r2SCAN on HSE06 geometries run on monoclinic ZrO2, defect pair of a Ge dopant on a Zr site and a Sc dopant on a Zr site, charge 0, spin 1/2, about C1 symmetry, nucleus: Zr with 7 O at 2.04 to 2.29 Å, 6.73 Å from the atom with the most spin (remark: a lower, rearranged state exists; the isotropic part is numerically unsure by about 3 MHz; the isotropic part lacks core polarization; in a test radical the isotropic part was over 25% off the all-electron value) finished: ⁹¹Zr isotropic hyperfine coupling constant = -1.36 MHz
RPBE-D3//r2SCAN+rVV10 run on SiMe2(NMe2)2 adsorbed on hydroxylated monoclinic HfO2(001), with 7.6 bridging OH per nm², coverage 0.95 per nm², intact (remark: not checked against measurements) finished: adsorbate binding energy Eb (more negative = stronger binding) = -1.06 eV